Calculated properties

| Formula | System | Functional | Remark | Result |
|---|---|---|---|---|
| isolated Al adatom at an Cu-alloyed B-type step edge on Al(111) (Cu in alternate edge sites) | - | RPBE | the same calculation in r2SCAN+rVV10 missed its lab check on metal adatoms; the added element's arrangement is assumed | E_ads at the step foot (vs. free atom, negative = bound) -2.889 eV |
| aminated monoclinic HfO2(001), with 3.8 bridging NH2 and 3.8 bridging OH per nm² | O atom (in C5HF6O2; bonded to C, and to Hf of the surface) of reacted hexafluoroacetylacetone (enol) (split into C5HF6O2 (on Hf) and H (on O)), coverage 0.95 per nm² | r²SCAN+rVV10 | the surface is metastable, as it has a lower form; other products may be lower | d(O–C) 1.26 Å; oxygen–hafnium bond distance to the surface 2.28 Å; height relative to the topmost heavy atom of the surface before adsorption 0.9 Å |
| the gas-phase protolysis RhCl(CO)2 + CH3SH → Rh(CH3S)(CO)2 + HCl | - | PBE0-D3(BJ) on a saddle from the learned potential OrbMol-v2 | not checked against measurements; DFT didn't confirm this saddle | saddle-point electronic energy on the singlet PES relative to the reactant asymptote -24.4 kJ/mol |
| O-vacancy defect near the HfO2(100) (orthorhombic)/Al2O3 (amorphous) interface | 0.7 Å into the amorphous Al2O3 from interface 1, total charge +1, reaction: H in the O vacancy → the vacancy + H on a nearby anion | r²SCAN + harmonic transition-state theory | one path at one site in one model; an end point may not be fully relaxed; only H's modes are counted, with one too many at the saddle; no tunnelling; not checked against measurements | hydrogen/deuterium rate ratio of the forward reaction at 125 °C 0.5; hydrogen/deuterium rate ratio of the forward reaction at 400 °C 0.7 |